Simulation summary

Crystal & Symmetry & System & Functional & Remark & Energy of substitution [eV] \\
\hline
LaRhGa & P4/nmm & $\mathrm{Ge_{Ga}}$ center, 1 in every 8 substituted & r2SCAN+rVV10+SOC & - & -0.38 \\
In$_2$GaAl$_3$P$_6$ & P3m1 & $\mathrm{Pb_{In}}$ center (site 1 of 2), 1 in every 6 substituted & MS1 & doubtful: it includes the strain energy of another functional's geometry & 1.80 \\